Compound  Space group  Theory  Energy of formation [eV per atom]
CaAlGa3  I-4m2, tetragonal  PET-OMat-S (machine-learned potential)  -0.34